Computed values

With optB88-vdW//rev-vdW-DF2, we obtain for SiClOC(CH3)(CHC(CH3)(O)) adsorbed on Co/Si-terminated CoSi(100) (remark: the same calculation in rev-vdW-DF2 missed its lab check) a formation energy relative to CH₄(g), H₂O(g), SiH₄(g), HCl(g) and H₂(g) of 1.70 eV. With PW6B95-D3(BJ)//ωB97X-D3(BJ), we obtain for the gas-phase insertion SiF4 + SiCl2 → SiCl2FSiF3 an enthalpy of reaction at 298 K of -109.9 kJ mol⁻¹.